Formula	Case	Functional	Remark	Result
wurtzite GaN with In on 8.33% of the cation sites	(0001) film at 0% biaxial strain, one quasi-random Ga44In4N48 cell, lowest unconstrained path found for polarization reversal in 48 formula units	r²SCAN+rVV10	not checked against measurements	ΔEsw (switching barrier) 119.7 meV per formula unit
Hf₀.₅Zr₀.₅O₂ (Pca2₁) doped with Ti at 12.5% of the cation sublattice	(111) film, +2% biaxial strain, Hf₁₄Zr₁₄Ti₄O₆₄ SQS cell, homogeneous polarization switching with polar and spacer layers interchanged	LDA	not checked against measurements	ΔEsw (switching barrier) 67.8 meV per formula unit; ΔE between final and initial polarization states, E_final − E_initial, with dopants kept on their original sites -1.3 meV per formula unit; spontaneous polarization Ps (half the switched charge along c) 47.8 μC cm⁻²
polar orthorhombic (Pca21) ZrO2 with Sn on 6.25% of the cation sites	(001) film at +2% biaxial strain, one quasi-random Zr30Sn2O64 cell, lowest unconstrained path found for polarization reversal in 32 formula units	HSE06 on r²SCAN+rVV10 geometries	not checked against measurements; the path passes a structure below both polar states; its saddle is one of uniform reversal	ΔEsw (switching barrier) 2.2 meV per formula unit
Lu-substituted polar orthorhombic Hf₀.₅Zr₀.₅O₂ with Lu on 6.25% of cation sites and 1.56% of the O sites vacant to compensate it	(111) film, equibiaxial strain 0%, one SQS realization (Hf₁₅Zr₁₅Lu₂O₆₃), lowest unconstrained path found for polarization switching in 32 f.u.	r²SCAN+rVV10	not checked against measurements; its saddle is one of uniform reversal	ΔEsw (switching barrier) 42.7 meV per formula unit
o-HfO₂ (Pca21) with 12.5 cation % La filled layer by layer into adjacent cation planes stacked along [001] and compensating vacancies at 3.12% of the O positions	unstressed, Hf₂₈La₄O₆₂ simulation cell, uniform polarization switching through a tetragonal intermediate structure	r²SCAN+rVV10	not checked against measurements; the polar phase is strongly distorted; the tetragonal structure is no minimum here, so the path may pass by others	ΔEsw (switching barrier) 116.2 meV per formula unit; ΔE between final and initial polarization states, E_final − E_initial, with dopants kept on their original sites 98.3 meV per formula unit; spontaneous polarization Ps (half the switched charge along c) 39.9 μC cm⁻²
Hf₀.₅Zr₀.₅O₂ (Pca2₁) doped with Sn at 6.25% of the cation sublattice	(111) film, equibiaxial strain -2%, one SQS realization (Hf₁₅Zr₁₅Sn₂O₆₄), lowest unconstrained path found for polarization switching in 32 f.u.	GGA-PBEsol	not checked against measurements	ΔEsw (switching barrier) 24.9 meV per formula unit
Si,C-codoped wurtzite AlN with 2.08% of the cation sites occupied by Si and 2.08% of the anion sites by C	σ = 0, Al₄₇SiCN₄₇ SQS (one configuration), lowest path found for P reversal of 48 f.u., no constraint on the path	r²SCAN+rVV10	not checked against measurements	ΔEsw (switching barrier) 90.1 meV per formula unit
ferroelectric orthorhombic (Pca2_1) Hf₀.₅Zr₀.₅O₂ with 3.12% uncompensated oxygen vacancies (per O site)	(111) layer under equibiaxial strain of +2%, one Hf₁₆Zr₁₆O₆₂ special quasi-random cell, domain-wall-free polarization reversal through the tetragonal phase	r²SCAN	not checked against measurements; the tetragonal structure is distorted	ΔEsw (switching barrier) 50.5 meV per formula unit; ΔE between final and initial polarization states, E_final − E_initial, with dopants kept on their original sites -3.6 meV per formula unit; spontaneous polarization Ps (half the switched charge along c) 47.8 μC cm⁻²
polar orthorhombic Pca21 phase of ZrO₂ codoped with nitrogen on 1.56% and hydrogen on 1.56% of the anion sites	polar–spacer layer exchange pathway, uniform ferroelectric switching in a Zr₃₂O₆₂NH supercell at zero stress	r²SCAN+rVV10	not checked against measurements	ΔEsw (switching barrier) 48.5 meV per formula unit; ΔE between final and initial polarization states, E_final − E_initial, with dopants kept on their original sites 17.6 meV per formula unit; spontaneous polarization Ps (half the switched charge along c) 53.2 μC cm⁻²
wurtzite GaN co-doped with Ca (4.17% of cation sites) and Sn (4.17% of cation sites)	σ = 0, Ga₄₄Ca₂Sn₂N₄₈ SQS (one configuration), lowest path found for P reversal of 48 f.u., no constraint on the path	GGA-PBEsol	not checked against measurements	ΔEsw (switching barrier) 102.0 meV per formula unit
wurtzite GaN co-doped with Li (8.33% of cation sites) and Ta (8.33% of cation sites)	unstressed, one Ga₄₀Li₄Ta₄N₄₈ SQS, uniform polarity inversion across the flat-layer hexagonal state	r²SCAN+rVV10	not checked against measurements	ΔEsw (switching barrier) 269.9 meV per formula unit; ΔE between final and initial polarization states, E_final − E_initial, with dopants kept on their original sites -6.2 meV per formula unit; spontaneous polarization Ps (half the switched charge along c) 122.5 μC cm⁻²
La-substituted polar orthorhombic ZrO₂ with La on 6.25% of cation sites and 1.56% of the O sites vacant to compensate it	(001) film, equibiaxial strain +2%, one SQS realization (Zr₃₀La₂O₆₃), lowest unconstrained path found for polarization switching in 32 f.u.	GGA-PBEsol	not checked against measurements	ΔEsw (switching barrier) 31.0 meV per formula unit